- Ir(acac)2(ad) → Ir(CH$_{3}$C(O)CHC(CH$_{2}$)O)(acac)(ad) + H(ad) on the (100) face of iridium, acac: acetylacetonate: optB88-vdW//rev-vdW-DF2 (remark: this method puts whole depositions too far uphill) reaction energy with each species adsorbed separately -0.53 eV
- elementary step HCOOH* → CHOH* + O* on EtCp-covered Ru(10-15) (1.8 EtCp nm⁻²), cell cross-section 1.69 nm^2: r2SCAN+rVV10//rev-vdW-DF2 (remark: not checked against measurements; an adsorbed state may be short-lived) reaction energy with each species adsorbed separately -0.85 eV
- (10-10) face of beta-Si$_{3}$N$_{4}$ carrying 4.5 NH$_{2}$ and 4.5 NH groups per square nanometer, etch step (*N)2SiF2 + HF(g) + HF(g) → (*N)SiF3 + *NH + HF(g) (HF breaking the Si-N back bond, with a second HF as the proton's relay; once the site has reacted with 1 HF), supercell cross-section 1.32 nm²: rev-vdW-DF2//r2SCAN+rVV10 (remark: not checked against measurements) ΔE$_{rxn}$ with reactants and products at infinite separation -0.92 eV, reaction energy from separated reactants to adsorbed products -1.43 eV, desorption energy of the gas-phase product 0.51 eV
- CH$_{2}$C(C)NH$_{2}$* → CHC(C)NH$_{2}$* + H* on Co/Si-terminated CoSi$_{2}$(110): RPBE//rev-vdW-DF2 (remark: not checked against measurements) reaction energy with each species adsorbed separately -0.09 eV
- a-HfO$_{2}$, surface OH number density = 6.7 per nm², etch step *Hf + *OH + HCl(g) → *Hf-Cl + H2O(g) (HCl turning OH into H2O), 1.19 nm^2 surface supercell: rev-vdW-DF2//r2SCAN+rVV10 (remark: not checked against measurements; one patch of a glass that a learned potential made) ΔE (separated reactants → separated products) 0.48 eV, energy of reaction at the most favorable site found, from isolated reactants to desorbed products -0.64 eV, reaction energy from the separated reactants to the adsorbed products, before desorption -0.56 eV
- the reaction H2O* + Cl* → HCl* + OH* on Al/Cu-terminated θ-CuAl2(101): RPBE//rev-vdW-DF2 (remark: not checked against measurements) reaction energy with each species adsorbed separately 0.62 eV
- HCOOH* → COOH* + H* on Mo(321) precovered with 6.3 Br/nm², cell cross-section 1.11 nm^2: rev-vdW-DF2 (remark: not checked against measurements) reaction energy with each species adsorbed separately -0.60 eV
- SiF$_{3}$I_ads → SiF$_{3}$_ads + I_ads on silicon-terminated Mo$_{5}$Si$_{3}$(110): r2SCAN+rVV10//rev-vdW-DF2 (remark: not checked against measurements) reaction energy with each species adsorbed separately -1.91 eV
- transfer of CO from Rh(acac)(CO)$_{2}$* to the surface, forming Rh(acac)(CO)* and CO*, on Rh(100), acac: acetylacetonate: rev-vdW-DF2 (remark: this method puts whole depositions too far uphill) reaction energy with each species adsorbed separately -0.08 eV
- CH$_{2}$CCH* → CHCCH* + H* on Hf/N-terminated HfN(100): r2SCAN+rVV10//rev-vdW-DF2 (remark: not checked against measurements) reaction energy with each species adsorbed separately -0.05 eV
- CH$_{2}$CNH_ads → CH$_{2}$CN_ads + H_ads on aluminum-terminated NiAl(100): RPBE//rev-vdW-DF2 (remark: not checked against measurements) reaction energy with each species adsorbed separately -0.11 eV
- reaction Ti(N(CH3)2)3(Cp)* → Ti(N(CH3)2)3* + (Cp)* on Si/Ti-terminated C54-TiSi2(131) (axes a < b < c): r2SCAN+rVV10//rev-vdW-DF2 (remark: this method puts whole depositions too far uphill; an adsorbate's ring lies on the surface, and has nearly left its metal) reaction energy with each species adsorbed separately -2.89 eV
- amorphous phase of Hf$_{2}$Si$_{2}$O$_{5}$N$_{2}$, reaction Si-O + NH3 → Si-NH2 + H-O of one molecule with one Si-O bond, at one 1.61 Å bond picked for a low product, with the attacked Si bonded to 3 O and 1 N, and the leaving O to 1 Si and 1 Hf at an angle of 97° to the bond: r2SCAN on r2SCAN+rVV10 geometries (remark: the same calculation in r2SCAN+rVV10 missed its lab check on reaction energies; a learned potential made the glass; other bonds change too; the search is unsure in glasses with a metal) ΔE$_{rxn}$ (vs. free molecule + empty glass, negative = favourable) 0.10 eV
- the reaction Al(CH2CHCH2)(CH3)* → Al(CH2CHCH2)* + CH3* on Al-terminated Ni2Al3(10-11): RPBE//rev-vdW-DF2 (remark: this method puts whole depositions too far uphill) reaction energy with each species adsorbed separately -0.26 eV
- the reaction Ni(PF3)3* → Ni(PF3)2* + PF3* on Ni/Si-terminated NiSi(010) (axes b < a < c): r2SCAN+rVV10//rev-vdW-DF2 (remark: this method puts whole depositions too far uphill; the surface itself rearranges) reaction energy with each species adsorbed separately -0.65 eV
- CCHCH$_{2}$CHCCHCO(ads) → CHCCHCH$_{2}$CHC(ads) + CO(ads) on Pt(111): rev-vdW-DF2 (remark: not checked against measurements) reaction energy with each species adsorbed separately -0.30 eV
- Ge(110) with every top Ge atom bearing a single H, etch step (*Ge)(*GeH)GeBr2 + Br(g) → (*GeH)GeBr3 + *Ge• (Br• breaking the Ge-Ge back bond; once the site has reacted with 1 HBr), 1.36 nm^2 surface supercell: HSE06-D3(BJ)//r2SCAN+rVV10 with a ωB97M-V cluster correction (remark: not checked against measurements; without the halogen atom's spin-orbit coupling) product energy with respect to the separated reactants -2.24 eV
- the reaction H2O* + I* → HI* + OH* on Si-terminated HfSi(210) (axes b < c < a): rev-vdW-DF2 (remark: not checked against measurements) reaction energy with each species adsorbed separately 0.77 eV
- cleavage of CH$_{3}$F* into CH$_{3}$* + F* on a D0₂₃ ZrAl$_{3}$(110) slab terminated by Al: r2SCAN+rVV10//rev-vdW-DF2 (remark: not checked against measurements) reaction energy with each species adsorbed separately -2.55 eV
- a-SiC:H with 42 at.% H (modeled as Si40C44H60), reaction Si-CH3 + CH3OH → Si-OCH3 + CH4 of one molecule with one Si-CH3 bond, d(Si–C) = 1.89 Å, bond selected for a low-lying product, attacked Si 4-fold coordinated by C, leaving C bonded to 3 H and 1 Si, angles 104°, 109°, 122° to the bond: r2SCAN+rVV10 (remark: this method missed its lab check on reaction energies; the glass is a bond-switching model) energy of reaction (referenced to the free gas and pristine glass, with the byproduct desorbed to the gas phase, negative when favorable) -1.48 eV
- amorphous phase of Zn$_{2}$SiO$_{4}$, reaction Zn-O + H2 → Zn-H + H-O of one molecule with one Zn-O bond, one 3.36 Å bond, chosen for its low-lying saddle point, between the attacked Zn (bonded to 3 O) and the leaving O (bonded to 1 Si and 2 Zn, at 65°, 113° and 139° to the bond): rev-vdW-DF2 on r2SCAN+rVV10 geometries (remark: the same calculation in r2SCAN+rVV10 missed its lab check on reaction energies; a learned potential made the glass; other bonds change too; the search is unsure in glasses with a metal; reducing the cations instead may be far more favourable; the attacked bond doesn't fully break; counted from a lower form of the glass) ΔE$_{rxn}$ (vs. free molecule + empty glass, negative = favourable) -0.59 eV
- (-111) face of β-ZrF$_{4}$, ligand transfer F* + In(CH3)3 → CH3* + InF(CH3)2, which hands CH3 to a top Zr atom (originally bonded to 6 F), 1.80 nm^2 surface supercell: r2SCAN+rVV10 (remark: not checked against measurements) ΔE (separated reactants → separated products) 1.12 eV, reaction energy from the separated reactants to the adsorbed products, before desorption -1.08 eV, E$_{des}$ of the gaseous product 2.20 eV
- TaF* decomposition into Ta* and F* on the Si-terminated (10-12) surface of TaSi$_{2}$ precovered with 3.9 Cl atoms per nm², cell cross-section 1.53 nm^2: optB88-vdW//rev-vdW-DF2 (remark: this method puts whole depositions too far uphill; an adsorbed state may be short-lived) reaction energy with each species adsorbed separately 1.17 eV
- otherwise clean InP(110) surface, reaction SiH3* → SiH2* + H* (decomposition of an adsorbed fragment; the group's H moves to a surface P atom that is three or more bonds from its site, and its Si atom bonds to a surface In atom that is two bonds from its site) at two bonded surface atoms (In-SiH3 and P-H), periodic surface cell, 1.47 nm²: HSE06-D3(BJ)//r2SCAN+rVV10 (remark: not checked against measurements) energy of reaction 0.61 eV, ΔE$_{r}$ (product at best site found) 0.29 eV
- surface reaction cyclo[CH(CH$_{3}$)CH$_{2}$CH$_{2}$CH$_{2}$CH$_{2}$](ads) → cyclo[C(CH$_{3}$)CH$_{2}$CH$_{2}$CH$_{2}$CH$_{2}$](ads) + H(ads) on ScSi(010) with Sc/Si termination (cell with c < a < b): RPBE//rev-vdW-DF2 (remark: not checked against measurements) reaction energy with each species adsorbed separately 0.39 eV
- SiH$_{2}$I$_{2}$* → SiHI$_{2}$* + H* on Si-terminated PtSi(011) (b < a < c) with 6.3 I nm⁻² preadsorbed, cell cross-section 1.58 nm^2: optB88-vdW//rev-vdW-DF2 (remark: not checked against measurements; the surface itself rearranges) reaction energy with each species adsorbed separately 0.88 eV
- the reaction Zr(CH3O)(MeCp)2(CH2)* → Zr(CH3O)(MeCp)2* + CH2* on Si-terminated ZrSi2(021) (axes c < a < b): rev-vdW-DF2 (remark: this method puts whole depositions too far uphill) reaction energy with each species adsorbed separately -0.02 eV
- fluorinated m-ZrO$_{2}$(-111), F areal density 18.0 × 10¹⁴ cm⁻², ligand transfer F* + NbCl5 → Cl* + NbFCl4, which hands Cl to a top Zr atom (originally bonded to 5 F and 3 O), 1.33 nm^2 surface supercell: ωB97M-V//r2SCAN+rVV10 (remark: not checked against measurements; other bonds change too; the product has a lower form; the starting site has a lower form; the surface is metastable, as it has a lower form) ΔE (separated reactants → separated products) 0.90 eV, E$_{des}$ of the gaseous product 1.35 eV
- reaction Si3H8* → SiH3SiH2* + SiH3* on Ni-terminated δ-Ni2Si(100) (axes b < a < c) precovered with 5.7 Cl per nm², cell cross-section 1.05 nm^2: RPBE//rev-vdW-DF2 (remark: not checked against measurements; an adsorbed state may be short-lived; it may split as it lands; the layer rearranges into a higher form than its reference, and a lower one may exist; an adsorbate has partly split) reaction energy with each species adsorbed separately -0.53 eV
- Mg-substituted bare GaN(10-10) (single Mg, nearest same-type top-layer site not bonded to the reaction site), reaction NH3(g) → NH2* + H* (dissociative adsorption; NH2 goes to the Ga atom and H to the N atom) at two bonded surface atoms (bare Ga and bare N), periodic surface cell, 1.32 nm²: HSE06-D3(BJ)//r2SCAN+rVV10 (remark: not checked against measurements) E$_{rxn}$ (product vs. separated reactants) -2.35 eV
- RuAl(110) with 6.0 Cl per nm² on its terrace, etch step *RuCl3 + *Cl → RuCl4(g) (the Ru is an adatom, and takes Cl from the terrace), 1.00 nm² cell: RPBE//r2SCAN+rVV10 (remark: not checked against measurements; a structure isn't fully relaxed; its electronic state is in doubt; r2SCAN+rVV10's magnetism here may be an artefact; the open-shell product is less sure) net reaction energy after product desorption 2.45 eV, E$_{des}$ of the gaseous product 2.09 eV
- reaction SiH3CH3* → SiH2CH3* + H* on Si-terminated MnP-type RhSi(011) (axes b < a < c) precovered with 4.4 CH2CHCH2 per nm², cell cross-section 1.58 nm^2: RPBE//rev-vdW-DF2 (remark: not checked against measurements) reaction energy with each species adsorbed separately 0.48 eV